| crystal | space group | case | theory | remark | result |
|---|---|---|---|---|---|
| HfF4(s) | C2/c | etch reaction HfF4(s) + 3 CF3COOH(g) → HfF(CF3COO)3(g) + 3 HF(g) | HSE06-D3(BJ)//r2SCAN+rVV10 | only r2SCAN+rVV10 has a lab check's verdict | net reaction energy per atom removed 2.92 eV |
| La,Nb-codoped polar orthorhombic ZrO2 (Pca2₁) with 6.25% La and 6.25% Nb on the cation sites | - | stress-free, one quasi-random Zr28La2Nb2O64 cell, single domain, axis 1 the long one and 3 along the polarization as counted from fluorite | r²SCAN | not checked against measurements | stiffness tensor element c44 79 GPa; stiffness tensor element c55 72 GPa; stiffness tensor element c66 107 GPa |